Simulation summary

largely disordered AlPt on a HfO2 substrate, with 2 O/nm² at the interface; r2SCAN with HSE06 band edges (remark: a learned potential made the glass; doubtful); p-type Schottky barrier height 3.97 eV